First-principles data

* CaPb₄Se₃S₂ (Cm): HISS (remark: doubtful: it includes the strain energy of another functional's geometry) enthalpy of mixing ΔH_mix from the I4/m end members CaPb₄S₅ and CaPb₄Se₅ 6.283 meV atom⁻¹